Calculations on tetragonal Cr₃Ru (P4/mmm) with r2SCAN yield an absorption of a small sphere in water (400 to 700 nm) of 6.9 μm²/μm³ and an absorption of a small sphere in water (700 to 1350 nm) of 3.2 μm²/μm³.
Calculations on orthorhombic BaAgF₄ (Cmcm) with r2SCAN yield an absorption of a small sphere in water (400 to 700 nm) of 14 μm²/μm³ and an absorption of a small sphere in water (700 to 1350 nm) of 31 μm²/μm³.
Calculations on ScPd6Au (P4/mmm) with r2SCAN yield an absorption of a small sphere in water (400 to 700 nm) of 13 μm²/μm³ and an absorption of a small sphere in water (700 to 1350 nm) of 5.5 μm²/μm³.
Calculations on hexagonal Gd₂Tl (P6₃/mmc) with r2SCAN yield an absorption of a small sphere in water (400 to 700 nm) of 18 μm²/μm³ and an absorption of a small sphere in water (700 to 1350 nm) of 5.6 μm²/μm³.
With r2SCAN, we obtain for orthorhombic Mg₆NiAu₅ (Cmmm) an absorption of a small sphere in water (400 to 700 nm) of 10 μm²/μm³ and an absorption of a small sphere in water (700 to 1350 nm) of 2.8 μm²/μm³.
Calculations on La8Sb3AsTe4 (R-3m) with r2SCAN+rVV10 yield an absorption of a small sphere in water (400 to 700 nm) of 9.6 μm²/μm³ and an absorption of a small sphere in water (700 to 1350 nm) of 15 μm²/μm³.
With r2SCAN, we obtain for tetragonal Mg₅In₄ (I4/mmm) an absorption of a small sphere in water (400 to 700 nm) of 4.5 μm²/μm³ and an absorption of a small sphere in water (700 to 1350 nm) of 1.5 μm²/μm³.
With r2SCAN, we obtain for orthorhombic Pd₄Ag (Immm) an absorption of a small sphere in water (400 to 700 nm) of 18 μm²/μm³ and an absorption of a small sphere in water (700 to 1350 nm) of 3.6 μm²/μm³.
Calculations on LaCuAl (P-62m) with r2SCAN yield an absorption of a small sphere in water (400 to 700 nm) of 16 μm²/μm³ and an absorption of a small sphere in water (700 to 1350 nm) of 4.3 μm²/μm³.
Calculations on cubic LaNi₄Au (F-43m) with r2SCAN yield an absorption of a small sphere in water (400 to 700 nm) of 19 μm²/μm³ and an absorption of a small sphere in water (700 to 1350 nm) of 3.8 μm²/μm³.
With r2SCAN, we obtain for Rh2AuZn3 (Cmmm) an absorption of a small sphere in water (400 to 700 nm) of 18 μm²/μm³ and an absorption of a small sphere in water (700 to 1350 nm) of 5.2 μm²/μm³.
Calculations on tetragonal Y₂RhIr (P4/mmm) with r2SCAN yield an absorption of a small sphere in water (400 to 700 nm) of 25 μm²/μm³ and an absorption of a small sphere in water (700 to 1350 nm) of 5.2 μm²/μm³.
With r2SCAN, we obtain for monoclinic Cu₂Au₆Zn (C2/m) an absorption of a small sphere in water (400 to 700 nm) of 29 μm²/μm³ and an absorption of a small sphere in water (700 to 1350 nm) of 1.3 μm²/μm³.
With r2SCAN, we obtain for tetragonal HfPtAg (P4/nmm) an absorption of a small sphere in water (400 to 700 nm) of 10 μm²/μm³ and an absorption of a small sphere in water (700 to 1350 nm) of 7.4 μm²/μm³.
Calculations on orthorhombic Ba₂AgSb (Amm2) with r2SCAN+rVV10 yield an absorption of a small sphere in water (400 to 700 nm) of 16 μm²/μm³ and an absorption of a small sphere in water (700 to 1350 nm) of 5.5 μm²/μm³.
With r2SCAN, we obtain for hexagonal ThPdAl (P-62m) an absorption of a small sphere in water (400 to 700 nm) of 16 μm²/μm³ and an absorption of a small sphere in water (700 to 1350 nm) of 4.0 μm²/μm³.
Calculations on La2Pt4Ge3P (Pm) with r2SCAN yield an absorption of a small sphere in water (400 to 700 nm) of 19 μm²/μm³ and an absorption of a small sphere in water (700 to 1350 nm) of 7.4 μm²/μm³.
Calculations on rhombohedral Pt₂CuAu (R-3m) with r2SCAN yield an absorption of a small sphere in water (400 to 700 nm) of 18 μm²/μm³ and an absorption of a small sphere in water (700 to 1350 nm) of 3.8 μm²/μm³.
With r2SCAN, we obtain for trigonal Sr₂Pd₉Sn₄ (P-3m1) an absorption of a small sphere in water (400 to 700 nm) of 31 μm²/μm³ and an absorption of a small sphere in water (700 to 1350 nm) of 5.2 μm²/μm³.
With r2SCAN, we obtain for rhombohedral Y₂CoRu₃ (R-3m) an absorption of a small sphere in water (400 to 700 nm) of 12 μm²/μm³ and an absorption of a small sphere in water (700 to 1350 nm) of 2.6 μm²/μm³.
Calculations on monoclinic Pd₃Au₄Zn (C2/m) with r2SCAN yield an absorption of a small sphere in water (400 to 700 nm) of 21 μm²/μm³ and an absorption of a small sphere in water (700 to 1350 nm) of 4.0 μm²/μm³.
With r2SCAN, we obtain for Ti8Pd3Ag (P4/mmm) an absorption of a small sphere in water (400 to 700 nm) of 15 μm²/μm³ and an absorption of a small sphere in water (700 to 1350 nm) of 3.9 μm²/μm³.
Calculations on orthorhombic Pd₈In₂Sn (Immm) with r2SCAN yield an absorption of a small sphere in water (400 to 700 nm) of 21 μm²/μm³ and an absorption of a small sphere in water (700 to 1350 nm) of 5.2 μm²/μm³.
Calculations on orthorhombic La₃Rh₂Si₃ (Cmcm) with r2SCAN yield an absorption of a small sphere in water (400 to 700 nm) of 14 μm²/μm³ and an absorption of a small sphere in water (700 to 1350 nm) of 5.5 μm²/μm³.
Calculations on orthorhombic Mg₂Rh₄Si₃ (Cmce) with r2SCAN yield an absorption of a small sphere in water (400 to 700 nm) of 18 μm²/μm³ and an absorption of a small sphere in water (700 to 1350 nm) of 6.1 μm²/μm³.
With r2SCAN, we obtain for tetragonal La₂AuZn₄Si₃ (P-4m2) an absorption of a small sphere in water (400 to 700 nm) of 12 μm²/μm³ and an absorption of a small sphere in water (700 to 1350 nm) of 4.6 μm²/μm³.
Calculations on orthorhombic Y₃Pd₃Cu (Imm2) with r2SCAN yield an absorption of a small sphere in water (400 to 700 nm) of 20 μm²/μm³ and an absorption of a small sphere in water (700 to 1350 nm) of 6.0 μm²/μm³.
With r2SCAN, we obtain for monoclinic Zr₆C₅ (C2/m) an absorption of a small sphere in water (400 to 700 nm) of 14 μm²/μm³ and an absorption of a small sphere in water (700 to 1350 nm) of 7.1 μm²/μm³.
Calculations on trigonal Mg₇Au₂ (P-3m1) with r2SCAN yield an absorption of a small sphere in water (400 to 700 nm) of 11 μm²/μm³ and an absorption of a small sphere in water (700 to 1350 nm) of 2.3 μm²/μm³.
With r2SCAN, we obtain for HfTiNi2 (P21/m) an absorption of a small sphere in water (400 to 700 nm) of 13 μm²/μm³ and an absorption of a small sphere in water (700 to 1350 nm) of 4.6 μm²/μm³.
With r2SCAN+rVV10, we obtain for monoclinic Ag₅AuTe₄ (C2/m) an absorption of a small sphere in water (400 to 700 nm) of 13 μm²/μm³ and an absorption of a small sphere in water (700 to 1350 nm) of 6.9 μm²/μm³.
With r2SCAN, we obtain for cubic TaFeIrZn (F-43m) an absorption of a small sphere in water (400 to 700 nm) of 9.7 μm²/μm³ and an absorption of a small sphere in water (700 to 1350 nm) of 5.7 μm²/μm³.